Calculated properties

fcc Ir(111)/TiN(001)/fcc Ir(111) junction with 6 atomic layers of rock-salt TiN, layers given from bottom to top, coincidence supercell of 16:11:16 surface cells, strain ≤ 2.4%, close-packed directions rotated by 4° then 4° from one crystal to the next, leads in twin orientation | PBEsol (remark: the same calculation in r2SCAN missed its lab check; an idealized interface) | work of adhesion W_ad of the interface between TiN and the top Ir layer 2.23 J/m2
a-InGaZnO4 model prepared by cooling at 3 K/ps, In atom (bonded to 5 O and 1 H; to 5 O without the defect; 1.95 Å from the defect) at interstitial H (charge -1; as H on metal; nearest metals Zn at 1.7 Å, In at 2.0 Å, Ga at 2.4 Å, Zn at 3.0 Å and Ga at 3.1 Å) | r2SCAN (remark: such values missed their lab check, which had only other elements; a learned potential made the glass; usually not the lowest form at this charge; the sign means little, as η is near 1) | C_Q (e²qQ/h) of ¹¹⁵In 224 MHz | electric field gradient asymmetry parameter 0.92
Rb5Cd2Tl11 (Amm2), structure optimized with r2SCAN, axes chosen so that b > c > a | r2SCAN | ballistic-limit conductance per cross-sectional area, current crossing the (111) plane 0.202 ×10¹⁵ S/m²
SrCu2Si2 (I4/mmm) | RPBE (remark: not checked against measurements) | (ρ₀λ)_a, constant mean free path 14.7 ×10⁻¹⁶ Ω m² | c-axis ρ₀λ figure of merit in the constant-mean-free-path approximation 10.4 ×10⁻¹⁶ Ω m² | direction-averaged ρ₀λ product (constant mean free path approximation) 12.9 ×10⁻¹⁶ Ω m²
gas-phase dissociation GeH3(NMe2) → GeH3 + NMe2 | r2SCAN-D4//ωB97X-D3(BJ) (remark: not checked against measurements) | D_0 2.72 eV
the gas-phase dissociative ionization e⁻ + CoMe(CO)4 → CoMe(CO)3⁺ + CO + 2 e⁻ | B2GP-PLYP-D3(BJ)//ωB97X-D3(BJ) (remark: not checked against measurements; the double hybrid and the other functionals disagree) | thermochemical onset at 0 K 10.21 eV
amorphous oxide with a metal composition of In:Ga:Zn = 2:1:2, Ga atom (bonded to 4 O; 3.24 Å from the defect) at interstitial H (charge -1; as H on metal; nearest metals Ga at 1.6 Å, Ga at 2.1 Å, Zn at 2.9 Å, Ga at 3.2 Å and Ga at 3.2 Å) | r2SCAN (remark: such values missed their lab check; a learned potential made the glass; usually not the lowest form at this charge) | ⁷¹Ga quadrupolar coupling constant C_Q 26.4 MHz | electric field gradient asymmetry parameter 0.57
monoclinic (P21/c) Hf0.5Zr0.5O2 with C on 6.25% of the cation sites, stress-free, one quasi-random Hf15Zr15C2O64 cell | HSE06 | average clamped static dielectric constant 17.1 | lowest principal static dielectric constant at constant strain 15.1 | intermediate principal component of the static permittivity tensor (clamped) 17.7 | largest eigenvalue of the static dielectric tensor at fixed strain 18.3